Simulation summary

1. AlV4C3 MAX phase, (10-10) slab: r2SCAN meta-GGA work function 4.2 eV
2. Mo2CS2 in Cmcm, (010) surface: r2SCAN meta-GGA work function 5.3 eV
3. BiY2Sb in #166, (10-14) slab: r2SCAN meta-GGA work function 4.0 eV
4. perovskite NiGdO3 in #62, (11-2) slab: r2SCAN meta-GGA work function 5.9 eV